Computed values

NbZr2N in Immm by MACE-MPA-0 (machine-learned potential) => volume 17.4 A^3/atom
Sn3SeTe2 in P-3m1 by vdW-DF-C09 => volume 30.4 A^3/atom